crystal	symmetry	system	theory	remark	result
CuGe	P6/mmm	-	GGA-PBE	-	near-Fermi-level density of states (DOS, window half-width ≈ 0.2 eV) 0.412 states/eV per atom
Sn2VSe6	P-3m1	-	rev-vdW-DF2	-	near-Fermi-level density of states (DOS, window half-width ≈ 0.2 eV) 0.396 states/eV per atom; spin polarisation of the electronic states near the Fermi level 67.82 %; largest on-site spin moment 1.418 Bohr magnetons
PtSTe	R3m	-	r²SCAN+rVV10	-	near-Fermi-level density of states (DOS, window half-width ≈ 0.2 eV) 0.300 states/eV per atom; average electron speed at the Fermi level 3.936 10⁵ m/s
cerium monophosphide	Fm-3m	-	LDA	doubtful	near-Fermi-level density of states (DOS, window half-width ≈ 0.2 eV) 2.655 states/eV per atom; spin polarisation of the electronic states near the Fermi level 95.48 %
Bi2Sn2Ni3	C2/m	-1% isotropic strain within the (010) plane	GGA-PBEsol	doubtful: the k-mesh, or the interpolation on it, may be too coarse	near-Fermi-level density of states (DOS, window half-width ≈ 0.2 eV) 0.439 states/eV per atom
FeCaCO2	P4/mmm	constrained to the SrFeCO2 lattice	LAK	-	near-Fermi-level density of states (DOS, window half-width ≈ 0.2 eV) 0.174 states/eV per atom; spin polarisation of the electronic states near the Fermi level 34.05 %; largest on-site spin moment 3.139 Bohr magnetons
RuPbO3Se	Amm2	-	GGA-PBE	-	near-Fermi-level density of states (DOS, window half-width ≈ 0.2 eV) 0.566 states/eV per atom; spin polarisation of the electronic states near the Fermi level 25.07 %; largest on-site spin moment 0.611 Bohr magnetons
VMnAs2	P-3m1	-	LAK	-	near-Fermi-level density of states (DOS, window half-width ≈ 0.2 eV) 0.577 states/eV per atom; average electron speed at the Fermi level 3.258 10⁵ m/s; spin polarisation of the electronic states near the Fermi level 8.01 %; largest on-site spin moment 3.275 Bohr magnetons
Mn3NiZn4	Cmmm	-	GGA-PBEsol	-	near-Fermi-level density of states (DOS, window half-width ≈ 0.2 eV) 0.687 states/eV per atom; spin polarisation of the electronic states near the Fermi level -46.17 %; largest on-site spin moment 2.945 Bohr magnetons
NbTaZr2N4	P-6m2	+1.5% isotropic strain within the (11-20) plane	r²SCAN	-	near-Fermi-level density of states (DOS, window half-width ≈ 0.2 eV) 0.376 states/eV per atom
Al6W2Nb	C222	-	r²SCAN	-	near-Fermi-level density of states (DOS, window half-width ≈ 0.2 eV) 0.713 states/eV per atom
TaLi2Se2	P-4m2	-	WC	-	near-Fermi-level density of states (DOS, window half-width ≈ 0.2 eV) 0.813 states/eV per atom
AlLa3C	Pm-3m	-	GGA-PBE	-	near-Fermi-level density of states (DOS, window half-width ≈ 0.2 eV) 0.790 states/eV per atom
MoReSe3Te	P3m1	at 6 GPa	GGA-PBEsol	-	near-Fermi-level density of states (DOS, window half-width ≈ 0.2 eV) 0.542 states/eV per atom; spin polarisation of the electronic states near the Fermi level 9.78 %; largest on-site spin moment 0.298 Bohr magnetons
CaBaSb4	Pm	-1% isotropic strain within the (100) plane	GGA-PBEsol	-	near-Fermi-level density of states (DOS, window half-width ≈ 0.2 eV) 0.270 states/eV per atom; strain energy Es 1.145 meV/atom; average in-plane normal stress (+ tensile, − compressive) -0.615 GPa
ReWTe4	P-6m2	-	r²SCAN+rVV10	-	near-Fermi-level density of states (DOS, window half-width ≈ 0.2 eV) 0.474 states/eV per atom